- Cs2VO4H (Cmc21): HSE computed band gap 5.23 eV
- trigonal SrCd<sub>2</sub>F<sub>6</sub> (P-31m): HSE computed band gap 6.16 eV
- monoclinic ordered GeSe<sub>1.5</sub>S<sub>0.5</sub> (Cm): r2SCAN+rVV10 computed band gap 1.37 eV
- orthorhombic Na<sub>4</sub>AgCl<sub>5</sub> (Immm): HSE computed band gap 4.25 eV
- monoclinic ordered Hf<sub>0.5</sub>Zr<sub>0.5</sub>Se<sub>3</sub> (Pm): HSE computed band gap 0.99 eV
- trigonal NaCuIrBr<sub>6</sub> (P-31c): r2SCAN+rVV10 computed band gap 0.00 eV
- tetragonal LaAg<sub>2</sub>PuO<sub>2</sub>Te<sub>2</sub> (P4mm): HSE computed band gap 2.19 eV
- trigonal KCaBe<sub>2</sub>(BO<sub>3</sub>)<sub>2</sub>F (P-31c): HSE computed band gap 7.13 eV
- Sr2AlGe3 (Fmmm): r²SCAN computed band gap 0.00 eV
- monoclinic Li<sub>2</sub>AgUSe<sub>4</sub> (P2/m): HSE computed band gap 0.00 eV
- monoclinic Na<sub>2</sub>ZnSbH (P2<sub>1</sub>/m): HSE computed band gap 2.00 eV
- orthorhombic FeCmO<sub>3</sub> (Pnma): r2SCAN+U computed band gap 2.56 eV
- monoclinic BaGe<sub>7</sub>N<sub>10</sub> (Pc): r²SCAN computed band gap 2.88 eV
- trigonal K<sub>3</sub>SrNp<sub>2</sub>O<sub>9</sub> (P-3m1): HSE computed band gap 2.42 eV
- tetragonal Sc<sub>3</sub>TaPd<sub>12</sub> (P4/mmm): r²SCAN computed band gap 0.00 eV
- tetragonal Rb<sub>2</sub>SCl<sub>4</sub> (I4/mmm): HSE computed band gap 3.49 eV
- Li7PtO6 (R3): HSE computed band gap 0.22 eV
- cubic CsNpSe<sub>3</sub> (Pm-3m): HSE computed band gap 0.00 eV
- trigonal CsKRhCl<sub>6</sub> (P312): HSE computed band gap 1.59 eV
- tetragonal CeAuO (P4/nmm): HSE computed band gap 0.00 eV
- trigonal Ti<sub>3</sub>N<sub>2</sub> (P-3m1): HSE computed band gap 0.00 eV
- La2Co4AlGe3 (P-4m2): r²SCAN computed band gap 0.00 eV
- rock-salt GdTe: HSE computed band gap 0.00 eV; vs experiment: band gap = 0 eV (cubic, metallic, no gap)
- Mg2Ga13 (R-3m): r²SCAN computed band gap 0.00 eV
- LaPtP (I41md): HSE computed band gap 0.00 eV
- trigonal Cs<sub>3</sub>Cu<sub>2</sub>SnBr<sub>9</sub> (P-3m1): r2SCAN+rVV10 computed band gap 0.00 eV
- tetragonal SnS (I4/m): HSE computed band gap 1.32 eV; vs experiment: SnS (orthorhombic distorted rocksalt): band gap = 1.1 eV
- monoclinic CaCuTeO<sub>5</sub> (C2/c): HSE computed band gap 3.48 eV
- monoclinic K<sub>2</sub>TcI<sub>2</sub>Br<sub>4</sub> (C2/m): HSE computed band gap 2.36 eV
- orthorhombic SrMgF<sub>4</sub> (Cmc2<sub>1</sub>): r²SCAN computed band gap 7.75 eV
- monoclinic Mg<sub>6</sub>Pd<sub>3</sub>Ag (P2<sub>1</sub>/m): r²SCAN computed band gap 0.00 eV
- orthorhombic CeTiF<sub>6</sub> (Immm): HSE computed band gap 3.09 eV